Calculated properties

Crystal & Case & Functional & Remark & Normal translational energy of H$_{2}$O at t = 16.3 fs [eV] & Normal translational energy of H$_{2}$O at t = 32.8 fs [eV] & Normal translational energy of H$_{2}$O at t = 50.8 fs [eV] & Normal translational energy of H$_{2}$O at t = 70.3 fs [eV] & Normal translational energy of H$_{2}$O at t = 92.8 fs [eV] & Normal translational energy of H$_{2}$O at t = 118.3 fs [eV] \\
\hline
a-SiO$_{2}$ with OH (reconstructed) + 4.1 HF nm⁻² & recoil ejection of H2O from the surface, H$_{2}$O with no covalent bonds to the surface and its H outermost, kicked as a whole along the outward normal with 1.048 eV, 1.45 nm² cell, 0 K, single trajectory & r2SCAN molecular dynamics & may be off, as the trajectory didn't conserve energy well; a learned potential made the glass & 0.93 & 0.77 & 0.63 & 0.52 & 0.42 & 0.35 \\